Calculated properties

According to ωB97M-V//r2SCAN+rVV10, the reaction Mo(CO)6 → Mo(CO)5* + CO at a full inhibitor layer of bis(dimethylamino)dimethylsilane (bound by SiMe2(NMe2)2 + H* → SiC4H12N* + C2H7N; 2.1 per nm²) on amorphous SiO2 surface with an OH density of 4.1 nm⁻² (1.45 nm² supercell) (remark: not checked against measurements; one patch of a glass that a learned potential made; the slab has a lower form) has a TS energy relative to separated reactants of 0.79 eV, an energy barrier with respect to the adsorbed state of 1.40 eV, a ΔE‡ shift of the TS level by the inhibitor (inhibited − uninhibited, best site on each) of 0.57 eV, a reaction energy from the separated reactants to the adsorbed products of 0.53 eV and a net reaction energy with reactants and products at infinite separation of 0.65 eV.